substitutional tin on an titanium site in a-TiSi, mean value over the sites sampled by RPBE on r²SCAN geometries (remark: not checked against measurements; a learned potential made the glass) → substitutional energy with respect to bulk tin and bulk titanium 1.85 eV
CH3C(O)CHC(O)O* on Cu(111) by rev-vdW-DF2 (remark: this method missed its lab check) → ΔE_f (vs. CH4(g), H2O(g), H2(g)) 5.16 eV
isolated Sc⁰–In⁰ atom pair, head-on impact, CM-frame energies, lowest electronic state obtained by scalar-relativistic Hartree-Fock (remark: not checked against measurements) → closest-approach distance at 1000 eV 0.604 Å, closest-approach distance at 3000 eV 0.4136 Å
unsupported 6-cation-layer ZrO2 (-111) slab cleaved from the monoclinic P21/c phase, bare, doped with 2 N for O and 1 O vacancy per 44 Å² cell, dopants in the second cation layer by LDA on r²SCAN+rVV10 geometries (remark: the same calculation in r2SCAN+rVV10 missed its lab check) → energy of segregation from the center of the slab (negative if exothermic) -0.153 eV per N
gas-phase reaction Mn(MeCp)(CO)3 + NH3 → Mn(NH2)(CO)3 + MeCpH by ωB97M-V//PBE0-D3(BJ) (remark: not checked against measurements) → enthalpy of reaction at 298 K 243.1 kJ/mol, Gibbs free energy of reaction at 298 K and 1 bar 227 kJ/mol, Gibbs free energy of reaction at 500 K and 1 bar 216 kJ/mol, Gibbs free energy of reaction at 700 K and 1 bar 203 kJ/mol
Ni(CO)4_ads → Ni(CO)3_ads + CO_ads on the Al/Ni-terminated (110) face of NiAl (areal density of preadsorbed Ni = 22.4 nm⁻²), A = 0.94 nm² by RPBE//rev-vdW-DF2 (remark: it binds differently on the clean surface) → change in transition-state energy from the clean surface, with both energies relative to the gas -1.72 eV
low-density amorphous structure of InGaZnO4 at 5.53 grams per cubic centimetre, O atom (bonded to 3 Ga at 1.85 to 1.92 Å), defect-free, melt-quenched sample 8 by r2SCAN (remark: such values missed their lab check; a learned potential made the glass) → ¹⁷O quadrupolar coupling constant C_Q 5.35 MHz, electric-field-gradient (EFG) asymmetry η 0.14
dimerized Si(100)-(2×1) with one terminal Si-F bond per dimer atom, etch step (*Si)2(*SiF)CF + F2(g) → (*Si)(*SiF)CF2 + *SiF (F2 breaking the C-Si back bond; C in place of the reacting Si atom), in-plane cell area of 1.18 nm² by r²SCAN+rVV10 → d(C–F) of the new bond in the product 1.35 Å, d(Si–F) of the new bond in the product 1.63 Å